## the reaction Al(CH3)3* + TaCl5* → Al(CH3)3Cl* + TaCl4* on Al-terminated Al3Ta(110)
harmonic transition-state theory on RPBE//rev-vdW-DF2 results
remark: further bonds break past the saddle
common logarithm of the rate constant of the forward reaction in s⁻¹ per site, at 200 °C and unit coverages: 3.2
common logarithm of the rate constant of the forward reaction in s⁻¹ per site, at 300 °C and unit coverages: 4.7
common logarithm of the rate constant of the forward reaction in s⁻¹ per site, at 400 °C and unit coverages: 5.7